Calculated properties

| formula | symmetry | case | method | remark | result | measured |
|---|---|---|---|---|---|---|
| CeZr3O8 | Pm-3m | - | SevenNet-l3i5 (machine-learned potential) | - | G_VRH 88.97 GPa; E_Hill 234.3 GPa; frequency of the highest optical mode at Γ in the computed cell 642.7 1/cm; ν (Hill average) 0.317; longitudinal sound velocity vl (polycrystalline) 7.255 km s⁻¹; transverse wave speed cT in a polycrystalline solid 3.759 km s⁻¹ | - |
| fcc elemental silver (001) | - | film thickness 16.2 Å | SCC-DFTB (tight binding) | - | surface energy σ 1.22 J/m^2 | Ag (Fm-3m): mean surface energy 1.14 J/m² |
| B2Te5 (100) | I4/m | film thickness 12.0 Å | PBE | - | mean NN distance 2.367 Å; slab thickness d between the centres of the outermost atoms 10.21 Å; shortest interatomic contact 2.252 Å | - |
| ScAlN2 (11-20) | R-3m | film thickness 7.6 Å | PBE | - | surface energy σ 2.65 J/m^2 | - |
| lutetium dihydride (LuH2) | I4/mmm | biaxially strained by -2% in the (001) plane | optB88-vdW | - | near-Fermi-level density of states (DOS, window half-width ≈ 0.4 eV) 0.192 states/eV per atom | - |
| hexagonal copper monosulfide (0001) | - | film thickness 22.0 Å | PBEsol | - | workfunction 3.83 eV | - |
| MgCuAl2 | - | (001) film, about 7 Å thick, with Tl for the outermost Al | r²SCAN+D3(BJ) | doubtful | near-Fermi-level density of states (DOS, window half-width ≈ 0.2 eV) 0.380 states/eV per atom | - |
| PtPdSi | P-62m | - | r2SCAN | - | near-Fermi-level density of states (DOS, window half-width ≈ 0.2 eV) 0.179 states/eV per atom | - |
| Sn3GeSi2 (010) | Imm2 | H-capped slab of thickness 8.6 Å | PBE | - | centre-to-centre vertical distance between the film's highest and lowest atoms other than hydrogen 6.439 Å; smallest separation between two non-hydrogen atoms 2.497 Å | - |
| Ga4AlP5 | I-4m2 | - | PET-MAD-S 1.6 (machine-learned potential) | - | V/N 20.3 Å^3/atom | - |
| InGaN2 | P3m1 | Va_In⁰ (site 2 of 3), 36 atoms per supercell | PBEsol | - | average outward displacement of the defect's nearest neighbors 0.075 Å; maximum host-atom displacement 0.189 Å | - |
| PtCuGaAs (11-20) | P3m1 | film thickness 3.8 Å | PBEsol | - | mean NN distance 2.454 Å; slab thickness d between the centres of the outermost atoms 2.802 Å; shortest interatomic contact 2.432 Å | - |